bilayer ZrSe2 (antiparallel, midway between AbC AcB and AbC BaC) (sites lettered from the bottom, anions in capitals, doped by two symmetric gates, carriers at 300 K, atoms held fixed) was studied in rev-vdW-DF2 with spin-orbit coupling (remark: not checked against measurements), where its electronic free energy relative to AbC AcB stacking with 3×10¹³ holes per cm² equals 12.97 meV per unit cell, its electronic free energy relative to AbC AcB stacking with 1×10¹³ holes per cm² equals 13.19 meV per unit cell, its electronic free energy relative to AbC AcB stacking with 0.3×10¹³ holes per cm² equals 13.18 meV per unit cell, its electronic free energy relative to AbC AcB stacking with no carriers equals 13.14 meV per unit cell, its electronic free energy relative to AbC AcB stacking with 0.3×10¹³ electrons per cm² equals 13.16 meV per unit cell and its electronic free energy relative to AbC AcB stacking with 1×10¹³ electrons per cm² equals 13.12 meV per unit cell.
Within DFT-LDA, bilayer PtSe2 (antiparallel, midway between AbC AcB and AbC BaC) (sites lettered from the bottom, anions in capitals, doped by two symmetric gates, carriers at 300 K, atoms held fixed) (remark: not checked against measurements) is found to have an electronic free energy relative to AbC AcB stacking with 3×10¹³ holes per cm² of 37.73 meV per unit cell, an electronic free energy relative to AbC AcB stacking with 1×10¹³ holes per cm² of 37.16 meV per unit cell, an electronic free energy relative to AbC AcB stacking with 0.3×10¹³ holes per cm² of 36.88 meV per unit cell, an electronic free energy relative to AbC AcB stacking with no carriers of 36.75 meV per unit cell, an electronic free energy relative to AbC AcB stacking with 0.3×10¹³ electrons per cm² of 36.57 meV per unit cell and an electronic free energy relative to AbC AcB stacking with 1×10¹³ electrons per cm² of 36.17 meV per unit cell.